First-principles data

Formula & Symmetry & Theory & Remark & Result \\
\hline
VNiGe & P-62m & DFT (PBEsol) & - & near-Fermi-level density of states (DOS, window half-width ≈ 0.2 eV) 0.993 states/eV per atom; spin polarisation of the electronic states near the Fermi level 23.13 %; largest atomic spin magnetic moment 0.503 Bohr magnetons; energy difference ΔE with respect to the Pnma phase 24.67 meV/atom \\
Zr$_4$RhCo & I422 & DFT (r2SCAN) & - & volume 19.2 Å³ per atom \\
LaNaSeSO$_8$ & P3m1 & DFT (r2SCAN) & doubtful & harmonic average of the effective mass of holes over crystal directions 2.553 mₑ \\
RbKCsP & P6$_3$mc & hybrid DFT (HSE06) & - & computed direct band gap 0.682 eV \\